Calculated properties

reaction Ru(Me-amd)2(CO)2* → Ru(Me-amd)(CO)2* + Me-amd* on Ru(10-11), Me-amd: N,N'-dimethylacetamidinate; harmonic transition-state theory on RPBE//rev-vdW-DF2 (remark: a lower path, on which other bonds change too, may exist); base-10 logarithm of the forward reaction rate constant in s⁻¹ at 200 °C 11.5; base-10 logarithm of the forward reaction rate constant in s⁻¹ at 300 °C 11.8; base-10 logarithm of the forward reaction rate constant in s⁻¹ at 400 °C 12.0; log10 of the site-normalized backward rate constant in s⁻¹ at unit coverages, 300 °C -1.3; log10 of the probability of reaction per surface impingement from the gas at 300 °C -1.7
m-HfO2, H interstitial defect adjacent to a H interstitial defect, charge -1, spin 1/2, about Ci symmetry, nucleus: Hf with 2 H at 2.05 to 2.49 Å and 7 O at 2.07 to 2.28 Å, 2.05 Å from the atom with the most spin, mean of 2 alike; HSE06 (remark: this charge is never the stable one); Voronoi spin population of the atom 0.132 electrons; PAW-sphere s spin population of the atom 0.003 electrons; p contribution to the site's PAW-sphere spin magnetisation 0.005 electrons; atomic d spin population ρd (PAW sphere) 0.146 electrons
single Pt-for-Co substitution 3.0 Å under the mixed Co–Si termination of CoSi(100); RPBE on rescaled rev-vdW-DF2 geometries (remark: the same calculation in rev-vdW-DF2 missed its lab check on pure metals); ΔE_seg (this site minus the equivalent site at 4.3 Å depth) -0.13 eV
amorphous SiO2 with 4.1 OH per nm², reaction O-H* + Mo(PhEt)2 → O-Mo(PhEt)(PhEt·H)* (Mo(PhEt)2 = bis(ethylbenzene)molybdenum) at a full inhibitor layer of bis(dimethylamino)dimethylsilane (bound by SiMe2(NMe2)2 + H* → SiC4H12N* + C2H7N; 2.1 per nm²), 1.45 nm² cell, gas at 10 Pa; transition-state theory on rev-vdW-DF2//r2SCAN+rVV10 (remark: not checked against measurements; one patch of a glass that a learned potential made; the product can fall back, so it assumes a further step that takes 1 s; the slab has a lower form; with estimated vibrations); log₁₀ of the net reaction rate per surface site (s⁻¹) at 150 °C, side reactions ignored -27.5; log₁₀ of the net reaction rate per surface site (s⁻¹) at 250 °C, side reactions ignored -25.2; log₁₀ of the net reaction rate per surface site (s⁻¹) at 350 °C, side reactions ignored -23.7
amorphous indium gallium zinc oxide with an atomic ratio of In:Ga:Zn = 3:1:2, O atom (bonded to 1 In, 1 Ga and 1 Zn; 2.00 Å from the defect) at interstitial H (charge -1; as a hydroxyl; nearest metals Zn at 2.5 Å, Ga at 2.9 Å, In at 2.9 Å, Ga at 2.9 Å and In at 3.0 Å); LAK on r2SCAN geometries (remark: such values missed their lab check; a learned potential made the glass; it may ionize in a larger cell; metals trap two of the electrons, and in HSE06 such forms are almost never as stable as charge +1); ¹⁷O quadrupolar coupling constant C_Q -4.09 MHz
the reaction CHCHCHC* → CCHCHC* + H* on Si-terminated NbSi2(10-12); rev-vdW-DF2 (remark: not checked against measurements); reaction energy for separately adsorbed reactants and products 0.06 eV
SiO adsorbed on Si-terminated PtSi(011) (axes b < a < c); detailed balance with unit sticking on RPBE//rev-vdW-DF2 (remark: the same calculation in rev-vdW-DF2 missed its lab check on binding energies); log10(k_des/s⁻¹) at 200 °C -4.1; log10(k_des/s⁻¹) at 300 °C -0.5; log10(k_des/s⁻¹) at 400 °C 2.0
single Pt atom on suspended h-BN monolayer with a tetravacancy centred on one N whose 6 edge atoms are substituted by O, in its adsorbed configuration; r2SCAN+rVV10 (remark: this method missed its lab check); perpendicular distance from the mid-plane of the sheet 1.91 Å